DFT results

crystal & case & theory & remark & result \\
\hline
melt-quenched amorphous InGaZnO4 (quench rate 270 K/ps) & random O atom, defect-free & r²SCAN with half a core hole & such values missed their lab check; a learned potential made the glass & site-averaged O K-edge XANES onset energy (32 sites, 0.25 Mb cross-section criterion, 1 eV broadening, energy scale aligned with the measured ZnO peak) 531.85 eV; lowest O K-edge XAS onset energy among 32 sites (at a cross section of 0.25 Mb, broadened by 1 eV, aligned to the experimental ZnO peak) 530.56 eV; photon energy at which the O K-edge absorption cross-section rises to 0.25 Mb (highest of 32 sites, 1 eV broadening, calibrated on the experimental ZnO peak) 532.93 eV; 1σ spread in the O K-edge onset energy across 32 sites 0.54 eV; mean O K-edge onset energy of the 5 sites coordinated by 2 In and 1 Ga (at a cross section of 0.25 Mb, 1 eV broadening, aligned to the experimental ZnO peak) 531.57 eV; mean O K-edge onset energy of the 3 sites coordinated by 1 In and 2 Ga (at a cross section of 0.25 Mb, 1 eV broadening, aligned to the experimental ZnO peak) 532.38 eV \\
amorphous SiO2 with a surface OH density of 4.1 nm⁻² & N atom (in C4H13N2Si; bonded to 2 C and Si; accepting an H bond from O) of the adsorbed product of the step O-H* + SiH(NMe2)3 → O-SiH(NMe2)2* + HNMe2, coverage 0.69 × 10¹⁴ cm⁻² & r²SCAN ΔSCF on r²SCAN+rVV10 geometries & not checked against measurements; one small patch, and a learned potential made the glass; the surface is metastable, as it has a lower form; the product may have lower forms & ΔEB(N 1s) relative to gas-phase 3DMAS (N bound to 2 C and Si) 0.87 eV; initial-state contribution to the N 1s core-level shift relative to N bonded to 2 C and Si in gas-phase SiH(NMe2)3 1.52 eV; final-state (screening) part of the N 1s shift (relative to N bonded to 2 C and Si in gaseous SiH(NMe2)3) -0.65 eV \\